Compound & Symmetry & System & Functional & a-axis κ$_{ph}$ within one 100 nm crystallite [W/m-K] & b-axis lattice thermal conductivity of a single 100 nm grain [W/m-K] & Lattice thermal conductivity κ$_L$ of an individual 100 nm crystallite along the c axis [W/m-K] \\
\hline
Ho(SeO$_3$)Cl & Pnma & T/K = 600 & r²SCAN & 0.61 & 1.7 & 1.0 \\